Calculated properties

rev-vdW-DF2 predicts that an ordered monolayer of the amine C18H39N (R-NH2 → RNH2*, R = octadecyl) on bare RuO2(110) surface (packing density 3.4 molecules/nm², 2 per supercell) (remark: not checked against measurements; r2SCAN+rVV10's magnetism here may be an artefact; without spin, though the layer may be magnetic) has a reaction energy per molecule relative to the uncoated surface and gas-phase molecules (negative = favorable) of -3.35 eV and a reaction energy per unit area relative to the uncoated surface and gas-phase molecules (negative = favorable) of -11.4 eV/nm². LAK on r2SCAN geometries predicts that an O atom (bonded to 1 In and 2 Ga; 3.90 Å from the defect) at an O vacancy with two H 4.0 and 5.8 Å away (charge +2; as one H on metal and a hydroxyl; the missing O was bonded to 3 Ga; the metals nearest to the vacant site are Ga at 2.1 Å, Ga at 2.2 Å, Ga at 2.6 Å, Ga at 2.8 Å and Ga at 3.0 Å) in amorphous In-Ga mixed oxide with a molar In-to-Ga ratio of 1:5 (remark: such values missed their lab check; a learned potential made the glass; includes a lasting rearrangement of the glass) has a ¹⁷O quadrupolar coupling constant C_Q of 5.91 MHz. HSE predicts that the Ti_Hf–Sc_Hf center in HfZrO4 (space group #7) (polar orthorhombic phase, Hf and Zr in alternate (001) planes, charge 0, spin 1/2, about C1 symmetry, nucleus: Zr with 7 O at 2.03 to 2.26 Å, 3.16 Å from the atom with the most spin) (remark: hardly checked against measurements for such a metal; a lower, rearranged state exists; the isotropic part is numerically unsure by about 3 MHz; the isotropic part lacks core polarization) has an isotropic ⁹¹Zr HFCC of 1.85 MHz. rev-vdW-DF2 gives CHCHCHCC* dissociation into C2H2* and CHCC* on the Hf/N-terminated HfN(100) surface a carbon–carbon distance in the transition structure (bond being broken) of 2.08 Å, a transition-state imaginary-mode wavenumber with immobile slab atoms, sign dropped of 280 cm^-1, a net Bader charge on the adsorbate in the activated complex of -2.48 e and a zero-point energy contribution to the forward activation barrier of -0.10 eV. optB88-vdW//rev-vdW-DF2 gives SiHCl3* → SiHCl2* + Cl* on Ni/Si-terminated NiSi(111) with 0.6 iPr-dad per nm² (1.54 nm² cell, iPr-dad: 1,4-diisopropyl-1,4-diazabutadiene) (remark: the same calculation in rev-vdW-DF2 missed its lab check on clean surfaces' barriers; the path may rise further; only an estimate, as no saddle converged) an E_TS − E_IS, with the adsorbed reactant as initial state of 0.37 eV and an E_a of the reverse step, with the products adsorbed apart as the reference of 1.86 eV. HSE predicts that the N_Si–Au_Si center in diamond cubic Si (space group #227) (ground-state configuration in each charge state) (remark: the spin is unsure) has a donor level (0/+1) above E_v of 0.20 eV, a pressure coefficient of the (+1/0) transition level relative to the valence band maximum of 3 meV/GPa and a pressure coefficient of the (+1/0) transition level relative to the conduction band, as depth below the CBM of -21 meV/GPa. LAK on r2SCAN geometries gives a Ga atom (bonded to 4 O; 3.23 Å from the defect) at interstitial H (charge -1; as H on metal; nearest metals In at 1.8 Å, In at 3.0 Å, Ga at 3.1 Å, Ga at 3.2 Å and Ga at 3.2 Å) in a-InGaZnO (In:Ga:Zn = 1:4:1) (remark: such values missed their lab check; a learned potential made the glass; usually not the lowest form at this charge; includes a lasting rearrangement of the glass) a C_Q(⁷¹Ga) of 23.4 MHz. r2SCAN+rVV10 with HSE06 band edges gives an I_S center in 3R-MoS2 (lattice site of multiplicity 3 and Wyckoff letter a, bonded to 3 Mo, bond lengths averaging 2.40 Å) (remark: a charge may not be stable; this method missed its lab check) an acceptor level (-1/0) above E_v of 1.33 eV and an acceptor level (-1/0) below E_c of 0.09 eV.